Simulation summary

C₂₃H₂₅NO₄ in P1̄, no. 2, P = 2 GPa | PET-MAD-S 1.6+D3(BJ) (machine-learned potential) (remark: without LO-TO splitting) | highest zone-center phonon: 3243 cm-1
C5Cl3BrOS in P21/c | rVV10 (remark: without LO-TO splitting) | highest zone-center phonon: 1664 cm-1
W₂Ta₃Ni in P4/mmm, no. 123 | PET-OMat-S (machine-learned potential) (remark: without LO-TO splitting) | highest zone-center phonon: 199 cm-1
NbRhCoCu in F4̄3m, no. 216 | MACE-MPA-0 (machine-learned potential) (remark: without LO-TO splitting) | highest zone-center phonon: 209 cm-1